First-principles data

Compound, Symmetry, System, Functional, Remark, Result
TcAs4, Cc, -, HSE06, -, energy release (−ΔE) on reactive uptake of O2 3.93 eV per molecule; O2 mass uptake (step 1) 6.0 %
MoSe4, P1, -, r2SCAN+rVV10, -, volume per atom 24 Å³ per atom
La2NiSnS6, P-3m1, -, r2SCAN+rVV10, -, mass per unit volume 4.54 g/cm3; decomposition energy (negative if stable) 358 meV atom⁻¹; cohesive energy Ec 4.73 eV/atom; DOS at EF 0.28 per eV per atom
La2FeTiSiN3, P2_1/m, -, r2SCAN, -, shear modulus 64 GPa; Young's modulus (Y) 161 GPa
Ti2AuIn, I4/mmm, -, PBEsol, -, ΔEf -0.3 eV/atom
Ba2HfIrO6, Cmmm, -, r2SCAN, -, volume per atom 14 Å³ per atom
Ba2LaAg2, Pmma, -, r2SCAN, the magnetic order is undecided, magnetic moment 0.0 μ_B/atom
RhPd2, R-3m, -, r2SCAN, -, magnetic moment 0.0 μ_B/atom
AlAsO4, I-4, (112) surface plane, r2SCAN+rVV10, -, specific surface energy 1.3 J/m²
BaNi6Cr6GeO18, R-3, (02-21) surface plane, r2SCAN, may be polar, specific surface energy 1.6 J/m²
Cu2Mg2O3, C2/m, -, r2SCAN, -, magnetic moment 0.0 μ_B/atom
WAlSi2, P4_2/mnm, -, r2SCAN, -, volume per atom 18 Å³ per atom
Ni5PtO8, Immm, -, HSE06, -, average altermagnetic splitting ⟨ΔE⟩ from HSE06 0.050 eV
Ni5SbS2, I4/mmm, -, r2SCAN, -, ΔEf -0.3 eV/atom
Mn3RuSi4, R3, "double counting: fixed, bands: r2scan, kelvin: 600", "r2SCAN+DMFT at 600 K with a fixed double counting, paramagnetic", -, DMFT-calculated electronic gap of the paramagnet 0.0 eV; largest long-lived local moment along one axis in paramagnetic DMFT 0.69 μ_B; maximum instantaneous local moment along a single axis (DMFT) 1.96 μ_B
WNF, P4/nmm, -, r2SCAN, -, ΔEf -1.2 eV/atom
NiSO3·5H2O, P1, -, r2SCAN+rVV10, -, mass per unit volume 2.39 g/cm3; decomposition energy (negative if stable) 41 meV atom⁻¹; cohesive energy Ec 3.83 eV/atom
InSi3N5, P2_12_12_1, -, r2SCAN, -, calculated lowest direct bandgap 3.23 eV
alpha-MgSO4, -, -, HSE06, -, calculated lowest direct bandgap 7.98 eV
Cd3SnP2S2, P4/mmm, -, r2SCAN+rVV10, -, volume per atom 20 Å³ per atom
cristobalite-type BAsO4, -, -, "diffusion Monte Carlo on cohesion (with LDA's fixed nodes, against r2SCAN)", -, DMC correction to the cohesive energy 0.05 eV/atom
CrWO4, I4_1md, -, HSE06, -, magnetic moment 0.7 μ_B/atom
Na2TcPb, Pbcm, -, r2SCAN, -, calculated band gap 0.0 eV
nitratine (NaNO3), R-3c, -, G0W0 from r2SCAN, -, "min. Eg^dir (G0W0, r2SCAN start) 8.03 eV; offset of the smallest direct gap above the band gap in G0W0 starting from r2SCAN 0.31 eV"